DFT results

1. AuCa2N (space group R-3m, rhombohedral): r2SCAN hole mass (in the ab plane) 4.9 m_e, hole mass (along c) 34 m_e
2. Hf2BN (space group Cmcm): r2SCAN shear modulus 148 GPa, Young's modulus 365 GPa, Poisson ratio 0.24, density 12.9 g/cm³, hydrostatic bulk modulus 231 GPa, universal anisotropy index 0.33